Simulation summary

Within RPBE, Pb at the Σ5 (210)[001] symmetric tilt grain boundary in fcc Al (one solute atom per 0.89 nm²) (remark: the same calculation in r2SCAN missed its lab check) is found to have a lowest segregation energy, referenced to a substitutional site in bulk Al (negative values favour segregation) of -1.06 eV.